First-principles data

orthorhombic Ca2PdZn2 (#71)
functional: HISS
volume: 22.6 Å³/atom

tetragonal Zr2Pt2AlSb (#122)
functional: HSE06
volume: 20.6 Å³/atom

monoclinic Al3Ga2Sb2As3 (#8), (001)-plane biaxial strain: -1%
functional: PBEsol
volume: 24.7 Å³/atom

monoclinic Mo2W2Se3S5 (#8)
functional: vdW-DF2
volume: 21.4 Å³/atom